First-principles data

Calculations on NiAs-type aluminum phosphide (P63/mmc, no. 194) (under biaxial strain of -0.75% in the (11-20) plane) with HSE06 yield a theoretical band-gap energy of 0.00 eV. When unstrained AlP (phase not stated) is measured, the band gap is 2.5 eV (at 0 or 4 K). With MACE-MPA-0 (machine-learned potential), we obtain for ordered ZnGe0.5Si0.5As2 (I-42m, no. 121) a c44 of 36.81 GPa, a ν_VRH of 0.312, a longitudinal wave velocity of the polycrystalline aggregate of 4.571 km/s, a v_t (polycrystal) of 2.388 km/s and a Debye temperature Θ_D from the average sound velocity of 279.9 K. Calculations on CoNi5Cu4 (P4/mmm, no. 123) (ε_[100] = -1.6%, uniaxial) with CHGNet 0.3.0 (machine-learned potential) yield an E_strain of 1.440 meV/atom and a stress along the uniaxial loading direction (positive for tension) of -2.635 GPa. With PBEsol, we obtain for BaYbCu2Se2F2 (P4mm, no. 99) (remark: doubtful: the pseudopotential, basis or grid may have caused an error; 4f levels left out) a theoretical band-gap energy of 1.32 eV. With PBEsol, we obtain for ordered Sc0.5Ga0.25Al0.25N (P4mm, no. 99) (remark: doubtful: the gap is so narrow that the bands may be inverted) a CBM effective mass of 0.22 m0. Calculations on Ni2Co7 (Immm, no. 71) (under biaxial strain of +1% in the (100) plane) with SevenNet-0 (machine-learned potential) yield a cell volume per atom of 11.0 Å³/atom. Calculations on W7Co6 (R-3m, no. 166) (under biaxial strain of -2.4% in the (10-10) plane) with PET-OMAD-S (machine-learned potential) yield a cell volume per atom of 12.5 Å³/atom. Calculations on MoSTe (Imma) with HSE06 yield a theoretical band-gap energy of 0.00 eV. Calculations on ScTaPt4Ga2 (P-6m2, no. 187) with HISS yield a density of states within about 0.2 eV of the Fermi energy of 0.309 states/eV per atom. With HSE06@PBE, we obtain for BaSe2Mo2O11 (Cmc21, no. 36) a theoretical direct gap E_g,dir of 4.311 eV. Calculations on V5CrFe4 (P4/mmm, no. 123) with SevenNet-l3i5 (machine-learned potential) yield a c44 of 33.71 GPa, a ν_VRH of 0.423, a longitudinal wave velocity of the polycrystalline aggregate of 6.289 km/s, a v_t (polycrystal) of 2.293 km/s and a Debye temperature Θ_D from the average sound velocity of 335.6 K. With LDA, we obtain for ZrNiCuSi2 (I-4m2) an E_form of -0.76 eV/atom. Calculations on Hf3CdC2 (P63/mmc, no. 194) (+2.4% (11-20) biaxial strain, out-of-plane dimension fixed) with r2SCAN yield a theoretical band-gap energy of 0.00 eV. Calculations on tetragonal strontium tungstate (under biaxial strain of -2.4% in the (110) plane) with r2SCAN yield an E_strain of 8.459 meV/atom and an average of the two in-plane principal stresses (tension taken as positive) of -3.294 GPa. With r2SCAN, we obtain for RbMoTeO6 (P-31c, no. 163) a ρ_calc of 4.428 g/cm³, an average nearest-neighbor distance of 2.064 angstrom, an a-axis length of 5.331 angstrom and a cell length c of 12.34 angstrom. Calculations on CsHfI3 (P63/mmc) with PBEsol yield a theoretical band-gap energy of 0.00 eV.